According to LDA, AlGaAsSb in #160 (remark: without LO-TO splitting) has a highest-frequency Γ mode without LO–TO splitting of 360 cm-1.
According to PET-MAD-S 1.6 (machine-learned potential), HfSi3C2Ge2 in #35 (remark: without LO-TO splitting) has a highest-frequency Γ mode without LO–TO splitting of 745 cm-1.